Simulation summary

rhombohedral VTiZr$_{2}$C$_{4}$(11-20) slab (R3m), slab thickness = 4.7 Å by r2SCAN => surface energy σ 3.34 J m⁻²
cubic Ir$_{3}$Cr(111) slab (Pm-3m), slab thickness = 4.4 Å by BLYP (remark: doubtful) => spin polarisation in the vicinity of the Fermi level 23.25 %
4Hc-TaSe2 (P63mc), C substituting for Se (site 1 of 4), 1 in 24 by r2SCAN+D3(BJ) => DOS within ~0.4 eV of E$_{F}$ 0.574 states/eV per atom
orthorhombic ZnSn$_{2}$O$_{3}$ (Pmn2$_{1}$), Vac$_\text{Zn}^{×}$ center, 24-atom simulation cell, with respect to the elemental phases by MACE-MPA-0 (machine-learned potential) (remark: doubtful: it includes the strain energy of another functional's geometry) => E$_{form}$ 1.38 eV
tetragonal Ni$_{2}$PtFe$_{9}$ (P4/mmm), Ag$_\text{Fe}$ center (next to 8 Fe), substitution level 1/18 by PET-OMat-S (machine-learned potential) => substitution energy E$_{sub}$ 1.17 eV
monoclinic RhCaGe$_{2}$ (C2/m), Ru$_\text{Rh}$ center, substitution level 1/8 by r2SCAN => DOS within ~0.4 eV of E$_{F}$ 0.490 states/eV per atom
rhombohedral Zr$_{2}$Al$_{4}$C$_{5}$ (R-3m), Cl$_\text{C}$ center (next to 3 Al and 3 Zr), substitution level 1/20 by HSE06 => substitution energy E$_{sub}$ -0.17 eV
scheelite HfGeO$_{4}$, Pt$_\text{Hf}$ center, substitution level 1/4 by HSE06 => computed maximum bandgap in the neighbourhood of the Fermi energy 3.557 eV, computed highest occupied to lowest unoccupied eigenvalue gap 3.557 eV
monoclinic NiCo$_{5}$PtFe$_{2}$ (Cm) by PBEsol => V/N 11.2 Å³/atom
monoclinic Ga$_{5}$Ru$_{2}$Ca (C2/m) by r2SCAN => cell length a 10.88 Å, lattice parameter c 3.443 Å, ρ 7.056 g/cm³, mean nearest-neighbor separation 2.575 Å, average bond length from Ca to its 20 closest atoms 3.465 Å
tetragonal AgBa$_{2}$SbO$_{6}$ (I4/m) by PBEsol => C$_{44}$ 21.51 GPa, Poisson's ratio ν$_{H}$ in the Hill approximation 0.344, polycrystalline P-wave velocity 4.842 km/s, S-wave velocity of the polycrystalline material 2.360 km/s, Debye temperature Θ$_{D}$ from the average sound velocity 324.5 K
hexagonal PtBa(11-20) slab (P6$_{3}$/mmc), slab thickness = 7.5 Å by HSE12 => computed energy gap 0.00 eV
Y2Ir4NiGa3 (C222), Au substituting for Ir (site 1 of 3), 1 in 12 by PBEsol => cell length a 5.649 Å, unit cell dimension b 5.651 Å, lattice parameter c 10.76 Å, average bond length at the dopant site (4 nearest neighbors) 2.543 Å, atomic volume change ΔΩ/Ω$_{0}$ 0.715 %
hexagonal FeNi$_{3}$(0001) slab (P6$_{3}$/mmc), slab thickness = 4.0 Å by HSE06 (remark: doubtful: the run may have ended in a false, metastable or unconverged electronic or spin state) => net magnetization 1.49 Bohr magnetons per atom
hexagonal CuAuBa$_{2}$As$_{2}$ (P-6m2) by HSE06 => DOS within ~0.2 eV of E$_{F}$ 0.027 states/eV per atom
tetragonal ZnPt$_{2}$Sc (I-4m2) by SevenNet-0 (machine-learned potential) => formation energy -0.96 eV atom⁻¹
orthorhombic Al$_{2}$Co$_{5}$Ir (Amm2), Vac$_\text{Ir}^{×}$ center, 32 atoms per supercell by PBEsol+DMFT => largest long-lived d-shell local moment in the paramagnetic state 0.979 μB, maximum short-time (τ = 0) d-shell moment 1.654 μB
cubic CrMo$_{3}$ (Pm-3n) by r2SCAN => cell length a 4.908 Å
monoclinic TiTl$_{2}$Cl$_{2}$Br$_{4}$(110) slab (C2/m), slab thickness = 11.5 Å by r2SCAN+rVV10+SOC => valence band maximum below the vacuum level 6.98 eV
tetragonal Al$_{2}$Co$_{3}$Ti$_{5}$(110) slab (P4/mmm), slab thickness = 6.1 Å by BEEF-vdW => net magnetization 0.03 Bohr magnetons per atom
In8Te2Se3S3 (Cm) by LDA => computed energy gap 0.26 eV
trigonal PtNi$_{3}$O$_{8}$ (P-3m1) by HSE12 => computed energy gap 2.48 eV
monoclinic CoFe$_{3}$Li$_{4}$O$_{8}$ (C2/m) by HSE06 => highest spin moment of any atom 3.991 μB
rhombohedral Au$_{3}$Pd$_{3}$Sc(10-11) slab (R-3), slab thickness = 11.8 Å by HSE06 => work function 4.55 eV